Calculated properties

Formula	Symmetry	Functional	Remark	E$_{form}$ [eV atom⁻¹]	measured
BeMg3SeTeS2	#8	GGA-PBEsol	-	-1.09	-
MnAu2Ga	Fm-3m	r²SCAN+rVV10	-	-0.24	-
tungsten diarsenide	P6$_4$22, no. 181	PET-OMat-S (machine-learned potential)	-	0.40	-
CoNiCu	Imm2	GAM	doubtful: it includes the strain energy of another functional's geometry	0.12	-
ZnCaPN	P4/nmm, no. 129	GGA-PBEsol	-	-0.63	-
B$_3$AlP$_2$As$_2$	R3m, no. 160	HSE	doubtful: it includes the strain energy of another functional's geometry	-0.14	-
Pt$_3$WMo$_2$Nb$_6$	Immm, no. 71	AM05	doubtful: it includes the strain energy of another functional's geometry	-0.17	-
AlCuPt$_2$	P4/mmm, no. 123	r²SCAN-L	-	-0.68	-
GaCdAsS	R3m, no. 160	BEEF-vdW	-	-0.51	-
aluminium nitride	P6$_3$/mmc, no. 194	PET-OMat-S+D3(BJ) (machine-learned potential)	-	-1.29	AlN (P63mc): formation enthalpy -76.1 kcal/mol (298 K, dissociation pressure)
Au$_5$Ni	Cmmm, no. 65	BLYP	doubtful: it includes the strain energy of another functional's geometry	0.12	-
InAg$_2$Au	I4/mmm, no. 139	r²SCAN	-	-0.12	-